r2SCAN gives Cd6S5Se (R3m) a m$_h$* (harmonic average over directions) of 0.437 m0.